1. AcPaO4 in Cmc2_1, No. 36, (100) slab: r2SCAN+rVV10 ionisation energy 4.56 eV